First-principles data

Compound  Symmetry  System  Functional  Remark  Formation enthalpy [eV]
Ba3AuGa  Fmmm, No. 69  neutral V_Ba (4-fold site), relative to the pure elements, supercell of 30 atoms  PET-OMAD-S (machine-learned potential)  -  1.15
Y4Ni2InSn4  P-1, No. 2  neutral V_Sn (3-fold site), relative to the pure elements, supercell of 33 atoms  SOGGA11  doubtful: it includes the strain energy of another functional's geometry  2.51
La2Zn5Al3  P-4m2, No. 115  neutral V_Al (4-fold site), relative to the pure elements, supercell of 40 atoms  hybrid DFT (HSE06)  doubtful: it includes the strain energy of another functional's geometry  1.44
GaBAs2  Fmm2, No. 42  neutral Ga_B (site 1 of 2), relative to the pure elements, supercell of 32 atoms  hybrid DFT (HSE06)  doubtful: it includes the strain energy of another functional's geometry  -0.66